{"formula": "GeHfO₄", "sg": "P2/c, monoclinic", "xc": "DFT-PBEsol", "mean distance from Ge to its 6 nearest neighbours [Å]": 1.926}
{"formula": "Hf2SiGeO8", "sg": "Immm", "xc": "DFT-PBEsol", "mean distance from Ge to its 6 nearest neighbours [Å]": 1.941}
{"formula": "ordered Sn₀.₇₅Ge₀.₂₅O₂", "sg": "C222, orthorhombic", "xc": "DFT-PBEsol", "mean distance from Ge to its 6 nearest neighbours [Å]": 1.932}